Experimentally, SiO2 (amorphous) has an ionisation energy of 9.4 eV.
Q: What does DFT (PBE) give for a (100) slab of low cristobalite (silicon dioxide) (film thickness 5.0 Å)?
A: The ionization energy is 8.60 eV.

Task: estimate the DFT (PBEsol) result for a (111) slab of cesium hexachlorotitanate (Cs₂TiCl₆) in #225 (film thickness 5.9 Å).
Answer: mean NN distance 2.601 Å, distance between the top and bottom atomic planes of the slab 2.708 Å and shortest interatomic contact 2.345 Å

Q: What does r2SCAN meta-GGA give for a neutral Te-on-Bi antisite in a sheet of Bi2Te2S (35-atom cell) (remark: doubtful)?
A: The work function φ is 4.17 eV.

Task: estimate the HSE06@PBE result for a two-dimensional crystal of gallium(II) telluride (GaTe).
Answer: ionization energy 5.64 eV

Q: What does AM05 give for the (11-20) surface of WAlN2 in P3m1 (4.5 Å film)?
A: The N(E) within ~0.2 eV of EF is 0.250 states/eV per atom.

Q: What does DFT-LDA give for Sb substituting for Sn in gamma-SnF2 in P41212 (1 in 8)?
A: The total spin moment ms of the cell is 1 μ_B and the maximum local spin moment is 0.820 μ_B.

Task: estimate the r2SCAN meta-GGA result for an Al-on-In substitution (Al(In)) (next to 8 In, 2 Sr and 2 Zr) in SrZrIn₆ in #123 (8.33% Al substitution).
Answer: N(E) within ~0.4 eV of EF 0.451 states/eV per atom

Q: What does DFT (PBE) give for Y₂PdNiBi₂ in #160?
A: The theoretical energy gap between occupied and unoccupied states is 0.129 eV.

Q: What does DFT (PBE) give for a neutral vacancy on the Ga sublattice (V(Ga)) in In₂GaAlN₄ in #6 (supercell of 32 atoms)?
A: The total spin moment ms of the cell is 3 μ_B and the maximum local spin moment is 0.460 μ_B.

In experiments on LiNbO3 (R3c), the electron affinity is 1.5 eV.
Q: What does optB88-vdW give for ilmenite-type LN (0001) (film thickness 14.2 Å)?
A: The conduction band minimum below the vacuum level is 3.13 eV.

Q: What does vdW-DF-cx give for V₂TaNbO₈ in #21?
A: The magnetic moment per atom is 0.32 μB per atom.

Q: What does vdW-DF give for a two-dimensional crystal of Sn₅ZnO₆ in #25 (2-layer slab) (remark: doubtful)?
A: The ionization energy is 4.03 eV.